r2SCAN+rVV10//rev-vdW-DF2 gives the reaction cyclo[CCCH(O)CHCHCH]* → CHCHCHCCCHO* on Rh(211) (remark: not checked against measurements; the slab's lower magnetic state isn't used) an energy change of the surface reaction, each species adsorbed on its own of -0.13 eV.